Calculated properties

According to rVV10, strontium zirconium antimonide (SrZrSb2) (R-3m) has a density of states within about 0.2 eV of the Fermi level of 0.244 states/eV per atom and a mean Fermi velocity of 5.509 10⁵ m/s.

According to rev-vdW-DF2, TeAsI (P21/m) (under biaxial strain of +2.4% in the (100) plane) has a calculated smallest direct gap of 0.843 eV.

At the optB88-vdW level, C6H12N2S4Sn (C2/c) shows a mean electron effective mass of 2.28 electron masses.

At the PBEsol level, chromium monoboride (P63/mmc) shows a density of states within about 0.2 eV of the Fermi level of 0.684 states/eV per atom and a mean Fermi velocity of 2.811 10⁵ m/s.

According to PBEsol, calcium pyrotantalate (Fd-3m) (uniaxial strain ε = -0.5% along [110]) has a hole mass (harmonic mean over directions) of 1.560 m_e, an energy relative to the unstrained cell of 0.333 meV/atom and a uniaxial stress, positive in tension of -1.303 GPa.

According to r2SCAN+rVV10, diniobium nitride (I41/amd) (lattice parameters set to Mo2N values) has a density of states within about 0.2 eV of the Fermi level of 0.396 states/eV per atom.

At the GW (G₀W₀@PBE) level, titanium monosilicide (Cmmm) shows a calculated band gap of 0.00 eV. In the lab, TiSi (Pnma) shows a band gap of 0 eV (metallic, no gap).

At the SevenNet-0 (machine-learned potential) level, Hf5ZrSn2Ge (Amm2) (-1.2% uniaxial strain along [010]) shows an energy relative to the unstrained cell of 0.557 meV/atom and a uniaxial stress, positive in tension of -0.688 GPa.

At the LAK level, intermetallic Fe4Rh5Zn (P4/mmm) shows a net magnetic moment of 1.81 μB per atom.

At the HSE06 level, intermetallic Mg3Y2Lu2Co2 (C2/m) (C2/m ordering, 75% unlike pairs) (remark: doubtful: it includes the strain energy of another functional's geometry) shows an energy relative to the P2/m order of -4.772 meV/atom.

According to GW (G₀W₀@HSE06), Cd3Mg2Se4Te (Imm2) has a calculated band gap of 2.13 eV.

At the r2SCAN level, lead tin telluride (PbSn4Te5) (R-3m) shows a formation energy of -0.31 eV per atom.

According to MVS, MnSn4 (Fmmm) has a net magnetic moment of 0.00 μB per atom.

According to PBEsol, LaCoSn (P4/nmm) has a net magnetic moment of 0.20 μB per atom.

According to r2SCAN, LaGe4C4 (P-6m2) has a density of states within about 0.2 eV of the Fermi level of 0.362 states/eV per atom.

According to r2SCAN, intermetallic Zr3Ir2RhGa3 (P-62m) has a density of 10.49 g/cm³, a mean distance to the nearest neighbour of 2.665 Å, a lattice constant a of 7.210 Å, a lattice constant c of 3.412 Å and a mean distance from the Ga site to its 4 nearest neighbours of 2.623 Å.

According to PET-MAD-S 1.6+D3(BJ) (machine-learned potential), AgLi2PSe4 (I-42m) has a lowest optical phonon at the zone centre (negative if imaginary) of 38.62 cm⁻¹.

At the GLLB-SC level, cubic boron arsenide (F-43m) shows a mean electron effective mass of 0.29 electron masses.

At the optB88-vdW level, zirconium cobalt arsenide (Zr2CoAs2) (P63/mmc) (remark: doubtful) shows a spin polarisation near the Fermi level of -26.71 %.

According to LDA, Ge3Si3C2 (Pmm2) has a reflectance at 589 nm of 36.90 %, a refractive index at 589 nm of 4.038, an extinction coefficient at 589 nm of 0.465, a refractive index at 193 nm of 1.316 and an extinction coefficient at 193 nm of 2.840.

According to PET-MAD-S 1.6+D3(BJ) (machine-learned potential), K2Na2PoTe (P4/nmm) has a formation energy of -1.17 eV per atom.

At the HSE06 level, Ag2ZnSiTe4 (I-4) shows a formation energy of -0.29 eV per atom.

At the PET-MAD-S 1.6 (machine-learned potential) level, Sb8S9 (R-3m) (remark: doubtful: it includes the strain energy of another functional's geometry) shows a formation energy of -0.21 eV per atom.

At the PBEsol level, Ag2CdSiSe2Te2 (Cm) (remark: doubtful: the gap is so narrow that the bands may be inverted) shows a hole mass (harmonic mean over directions) of 0.170 m_e.